CrV5 in Cmmm, gap: HSE06 by r²SCAN, with independent particles => layer thickness d (OD = 3, λ = 193 nm) 52 nm, film n at 193 nm 0.62, 193 nm k value of the film 2.24